DFT results

Compound  Symmetry  Case  measured  Method  Calculated band gap E_g [eV]
rhombohedral KNbO3  R3m  +0.8% biaxial strain in the (0001) plane  -  WC  2.47
GaAlN2  P3m1  +0.5% uniaxial strain along [1-100]  -  HSE06@PBE  4.19
rock-salt GaN  #225  at 10 gigapascals  GaN (2H, P63mc) at ambient pressure: band gap = 3.39 eV (300 K)  HSE06 hybrid DFT  2.20
GeSiO₄  #65  -  -  HSE06@PBE  4.63
Sn₂GeSiO₈  #5  -1.5% biaxial strain parallel to (001), zero out-of-plane strain  -  GGA-PBEsol  2.59
Ga2SeS  P-6m2  -  -  HSEsol  1.90
low cristobalite (SiO₂)  -  +3.38% [110]/[001] shear strain  unstrained SiO2 (quartz, P3121): band gap = 9.0 eV (approximate)  HSE06@PBE  7.37
Mg₃ZnO₄  #123  ε = -4.5% along [001], all other strain components zero  -  GGA-PBEsol  3.02
CuSbF₄  #65  -  -  DFT-LDA  0.00
BiSbSe₂Br₂  #11  -  -  HSE06 hybrid DFT  1.85
Sn2PtS4Se2  P3m1  at 2 GPa  -  DFT-LDA  0.00
Sn₃ZrPtS₇  #107  in the Pb₃ZrPtS₇ lattice  -  r2SCAN meta-GGA  0.00